Calculations on a nanosheet of InSbTe$_{3}$ (+1% biaxial strain in its plane) with DFT (PBEsol) (remark: doubtful) yield a valence band maximum below the vacuum level of 4.94 eV.
Calculations on a nanosheet of SnCdSeTe with DFT (r2SCAN) yield a valence band maximum below the vacuum level of 4.67 eV.
With DFT (PBE), we obtain for a nanosheet of WCrO$_{6}$ (remark: doubtful) a valence band maximum below the vacuum level of 8.61 eV.
Calculations on a sheet of Pb3GeSSe2Te (+0.75% uniaxial strain along a shortest lattice vector) with HSEsol (remark: doubtful) yield a valence band maximum below the vacuum level of 5.01 eV.
Calculations on a nanosheet of Al$_{2}$SeS (+2% biaxial strain in its plane) with HSE06@PBE (remark: doubtful) yield a valence band maximum below the vacuum level of 6.38 eV.
With DFT (LDA), we obtain for a nanosheet of PbHgSe$_{2}$ (remark: doubtful) a valence band maximum below the vacuum level of 5.71 eV.
With DFT (PBE), we obtain for a nanosheet of ZnO a valence band maximum below the vacuum level of 4.26 eV.
Calculations on a nanosheet of Ge$_{2}$MoCrTe$_{6}$ (+2% biaxial strain in its plane) with DFT (PBEsol) yield a valence band maximum below the vacuum level of 5.08 eV.
Calculations on a nanosheet of PbI$_{2}$ with DFT (PBE) yield a valence band maximum below the vacuum level of 6.45 eV.
Calculations on a nanosheet of FeGaO$_{2}$Br$_{2}$ (on the lattice of FeGaO2Cl2) with DFT (PBEsol) (remark: doubtful) yield a valence band maximum below the vacuum level of 6.06 eV.
With LAK, we obtain for a nanosheet of CdCl$_{2}$ (-0.8% biaxial strain in its plane) a valence band maximum below the vacuum level of 8.56 eV.
With DFT (PBE), we obtain for a nanosheet of HfNCl a valence band maximum below the vacuum level of 6.72 eV.
Calculations on a nanosheet of MoSSe (-0.8% uniaxial strain in its plane, at right angles to a shortest lattice vector) with DFT (PBE) (remark: doubtful) yield a valence band maximum below the vacuum level of 6.03 eV.
With HSE06@PBE, we obtain for a nanosheet of HfSSe a valence band maximum below the vacuum level of 6.31 eV.
With DFT (PBEsol), we obtain for a nanosheet of BiSbS$_{3}$ (remark: doubtful) a valence band maximum below the vacuum level of 6.03 eV.
Calculations on a nanosheet of GeS (-3% biaxial strain in its plane) with DFT (PBEsol) yield a valence band maximum below the vacuum level of 4.72 eV.
With HSE06@PBE, we obtain for a nanosheet of Ge$_{2}$SSe (+1.2% biaxial strain in its plane) a valence band maximum below the vacuum level of 5.11 eV.
With hybrid DFT (HSE06), we obtain for a nanosheet of WSeTe a valence band maximum below the vacuum level of 5.14 eV.
With DFT (PBE), we obtain for a nanosheet of Mo$_{2}$SSe$_{3}$ (remark: doubtful) a valence band maximum below the vacuum level of 5.30 eV.
Calculations on a sheet of SnSe2 with DFT (PBEsol) yield a valence band maximum below the vacuum level of 5.98 eV.
Calculations on a nanosheet of BiSbSeTe$_{2}$ with DFT (r2SCAN) (remark: doubtful) yield a valence band maximum below the vacuum level of 5.40 eV.
With r2SCAN+rVV10, we obtain for a nanosheet of BiSb$_{3}$S$_{6}$ (remark: doubtful) a valence band maximum below the vacuum level of 6.21 eV.
Calculations on a nanosheet of GeBi$_{2}$Te$_{4}$ (+1.6% uniaxial strain in its plane, at right angles to a shortest lattice vector) with HSE06@PBE yield a valence band maximum below the vacuum level of 5.49 eV.
Calculations on a nanosheet of GeSnI$_{4}$ (-0.75% biaxial strain in its plane) with PBEsol+D3 yield a valence band maximum below the vacuum level of 5.66 eV.
With revPBE, we obtain for a nanosheet of PbBr$_{2}$ a valence band maximum below the vacuum level of 6.87 eV.
With DFT (r2SCAN), we obtain for a nanosheet of Zn$_{2}$PBr (remark: doubtful) a valence band maximum below the vacuum level of 4.14 eV.
With DFT (PBE), we obtain for a sheet of VSSe (remark: doubtful) a valence band maximum below the vacuum level of 5.80 eV.
With DFT (LDA), we obtain for a nanosheet of Al$_{2}$TeSe (remark: doubtful) a valence band maximum below the vacuum level of 5.58 eV.
With DFT (PBEsol), we obtain for a sheet of GaSe a valence band maximum below the vacuum level of 5.77 eV.
With DFT (PBE), we obtain for a nanosheet of WTe$_{2}$ a valence band maximum below the vacuum level of 4.64 eV.
With DFT (PBE), we obtain for a nanosheet of AuHO$_{2}$ (+0.75% uniaxial strain along a shortest lattice vector) (remark: doubtful) a valence band maximum below the vacuum level of 6.36 eV.
With PBEsol+D3(BJ), we obtain for a nanosheet of SnSSe (-1.5% uniaxial strain in its plane, at right angles to a shortest lattice vector) (remark: doubtful) a valence band maximum below the vacuum level of 6.30 eV.